DFT results

compound	system	method	result
gas-phase adduct of W(NH2)3Cl2 with NH3 preceding protonolysis to W(NH2)4Cl and HCl	doublet	ωB97X-D3(BJ)	H-Cl distance (bond that the reaction forms) 2.67 Å; H-Cl Mayer bond order (bond that the reaction forms) 0.00
gas-phase protonolysis TS for SiHClF2 + HF → SiHF3 + HCl	singlet path	ωB97X-D3(BJ)	H-Cl distance (forming bond) 1.68 Å; H-Cl Mayer bond order (forming bond) 0.36
gas-phase protonolysis TS for GeCl3NH2 + NH3 → GeCl2(NH2)2 + HCl	singlet path	ωB97X-D3(BJ)	H-Cl distance (forming bond) 1.73 Å; H-Cl Mayer bond order (forming bond) 0.42
gas-phase protonolysis TS for BCl3 + PH3 → BCl2PH2 + HCl	singlet path	ωB97X-D3(BJ)	H-Cl distance (forming bond) 1.54 Å; H-Cl Mayer bond order (forming bond) 0.49
the reactant complex of the gas-phase protolysis WCl5 + H2O2 → W(OOH)Cl4 + HCl	doublet	ωB97X-D3(BJ)	H-Cl distance (bond that the reaction forms) 2.23 Å; H-Cl Mayer bond order (bond that the reaction forms) 0.09